crystal & symmetry & case & functional & mean bond length at the Nb site for 16-fold coordination [Å] & mean bond length at the Ta site for 16-fold coordination [Å] \\
\hline
TaNbCr₃Co & No. 13 & (2+2) SL & PBEsol & 2.856 & 2.852 \\